Computed values

formula & space group & case & theory & remark & result \\
\hline
cubic diamond (C) & - & H$_{i}$–C$_{i}$ center, charge 0, spin 1/2, about Cs symmetry, nucleus: C with 4 C at 1.42 to 1.61 Å, 1.42 Å from the atom with the most spin & r2SCAN on HSE06 geometries & in a test radical the isotropic part was over 25% off the all-electron value & A$_{iso}$(¹³C) -27.7 MHz; dipolar part of the ¹³C hyperfine interaction, (A∥ − A$_{iso}$)/2 -1.45 MHz \\
3C-SiC & F$\bar{4}$3m, #216 & B$_{C}$ center, 3C polytype, charge 0, spin 1/2, about C1 symmetry, nucleus: C with 4 Si at 1.88 to 1.91 Å, 3.04 Å from the atom with the most spin & DD-PBE0 on HSE06 geometries & - & A$_{iso}$(¹³C) 9.80 MHz; dipolar part of the ¹³C hyperfine interaction, (A∥ − A$_{iso}$)/2 5.90 MHz; Voronoi spin population of the atom 0.054 electrons \\